Calculated properties

| formula | symmetry | method | result | measured |
|---|---|---|---|---|
| MgFe2O4 | Cmcm | HSE | sizes of the largest moments within atomic spheres (Fe) 3.96 μB; sizes of the largest moments within atomic spheres (O) 0.30 μB | MgFe2O4 (spinel, Fd-3m): ordered moment 3.89 μB (for Fe, Fe3+ on tetrahedral A site, 14 mol% Mg on A sites, neutron diffraction) |
| K2Li14Pb3O14 | Immm, orthorhombic | HSE | calculated band gap 3.4 eV | - |
| Y3O3S | R-3, rhombohedral | r²SCAN | elastic constant (C11) 201 GPa; elastic constant (C12) 91.8 GPa; elastic constant (C13) 65.8 GPa; elastic constant (C33) 175 GPa; elastic constant (C44) 68.1 GPa; elastic constant (C14) 0.2 GPa | - |
| TlHgF6 | P-1, triclinic | r2SCAN+rVV10 | distance to the next valence band of its spin 0.20 eV | - |